Within SevenNet-0 (machine-learned potential), ordered Ge₁.₅Si₁.₅N₄ (C2, no. 5) is found to have a bulk modulus K of 220 GPa.
antifluorite Na₂Te was studied in DFT (LDA), where its bulk modulus K equals 23 GPa.
TaWRe₂P₄ (Amm2, no. 38) was studied in PET-OMat-S (machine-learned potential), where its bulk modulus K equals 215 GPa.
Measurements on CdTe (zincblende, F-43m) find a bulk modulus of 42.5 GPa (ultrasonic). wurtzite CdTe (P63mc) was studied in PET-OMAD-S (machine-learned potential), where its bulk modulus K equals 40 GPa.